Calculated properties

LAK run on IrAsTe (001) (space group P21/c), 12.4 Å thick layer finished: electron affinity χ = 4.48 eV
r2SCAN meta-GGA run on BiSF, freestanding sheet (remark: doubtful) finished: electron affinity χ = 5.00 eV
HSE06 hybrid DFT run on strontium phosphide (10-10) (space group P-3m1), 13.2 Å thick layer finished: electron affinity χ = 3.29 eV
DFT-LDA run on Cs2PdS2 (space group Immm), (010) surface, 14.7 Å film finished: electron affinity χ = 3.04 eV
HSE06 hybrid DFT run on Cd2SPo (110) (space group I-42d), 6.7 Å thick layer finished: electron affinity χ = 3.71 eV
HSE06 hybrid DFT run on Ca2MgO3 (11-20) (space group P-3m1), 9.7 Å thick layer finished: electron affinity χ = 1.16 eV
r2SCAN meta-GGA run on Hf4TiSSe9, neutral titanium-on-hafnium antisite defect (Ti_{Hf}) (site 2 of 4) in a sheet, calculated in a cell of 30 atoms finished: electron affinity χ = 5.28 eV
HSE06 hybrid DFT run on In4GeS3 (100) (space group Pmmn), 5.5 Å thick layer (remark: doubtful: this k-mesh is coarse for a metal) finished: electron affinity χ = 3.80 eV
optB86b-vdW run on Zn2CdTe3 (100) (space group Cmc21), 19.7 Å thick layer finished: electron affinity χ = 4.06 eV
HISS run on Rb2VCl4Br2 (space group I4/mmm), (100) surface, 10.6 Å film finished: electron affinity χ = 5.39 eV
HSE06 hybrid DFT run on delafossite copper gallium oxide (10-10) (space group R-3m), 5.1 Å thick layer finished: electron affinity χ = 5.12 eV
EV93 run on SnGeS2Se2 (space group P21/m), sheet, 2 layers finished: electron affinity χ = 4.78 eV
r2SCAN meta-GGA run on thulium disilicate (110) (space group C2/m), 5.3 Å thick layer (remark: not the ground state) finished: electron affinity χ = 5.32 eV
HISS run on GeSi2 (space group I41/amd), (110) surface, 9.6 Å film, hydrogen-capped finished: electron affinity χ = 3.38 eV
BEEF-vdW run on Ge3SeTe2 (11-20) (space group P3m1), 6.1 Å thick layer finished: electron affinity χ = 4.48 eV
HSE12s run on Li2O (space group Pnma), (010) surface, 6.2 Å film finished: electron affinity χ = 1.00 eV
HSE06 hybrid DFT run on MgBeSe2 (010) (space group Cm), 7.7 Å thick layer finished: electron affinity χ = 2.73 eV
r2SCAN meta-GGA run on SrCaTi2O6 (space group I-42m), (100) surface, 10.8 Å film finished: electron affinity χ = 3.54 eV
vdW-DF-cx run on Cd2Zn3S2Te3 (11-20) (space group R3m), 8.4 Å thick layer finished: electron affinity χ = 3.72 eV
HSE06@PBE run on Sn3S4Se2 (space group C2/m), freestanding sheet, 1 layer thick finished: electron affinity χ = 4.94 eV
DFT-LDA run on BiAlO3, slab model of the (100) surface, ca. 8 Å thick, in the ordered crystal's own setting, outermost Bi sites occupied by La finished: electron affinity χ = 3.19 eV
optB88-vdW run on Sr2MgBi2 (110) (space group Cmc21), 4.7 Å thick layer finished: electron affinity χ = 2.30 eV
LDA+U run on BaMnWO6 (11-20) (space group P312), 5.1 Å thick layer finished: electron affinity χ = 5.18 eV
HSEsol run on SrCrMn2F8 (space group Cmmm), (100) surface, 10.5 Å film (remark: not the ground state) finished: electron affinity χ = 2.83 eV